crystal, space group, system, functional, electron band mass [mₑ], measured
trigonal magnesium antimonate (MgSb₂O₆), No. 162, -, "r2SCAN, without spin-orbit coupling, over all directions", 0.34, -
alpha-bismuth niobate, -, -, r2SCAN, 1.56, -
In3Al5O12, Ia-3d, -, "r2SCAN, without spin-orbit coupling, over all directions", 0.31, -
CuGa3As2Te2, P-4m2, -, "HSE06 with spin-orbit coupling where it matters, over all directions", 0.11, -
zinc telluride (ZnTe), -, -, "HSE06 with spin-orbit coupling where it matters, over all directions", 0.12, electron mass = 0.12 m_e (average weighted mass)
orthorhombic magnesium hydroxyfluoride (Mg(OH)F), No. 62, -, "r2SCAN, without spin-orbit coupling, over all directions", 0.49, -
trigonal In₄O₉Sc₂, No. 165, carriers: electrons, "HSE06 with spin-orbit coupling where it matters, over all directions", 0.33, -
GaAl2N3, Cm, -, r2SCAN, 0.28, -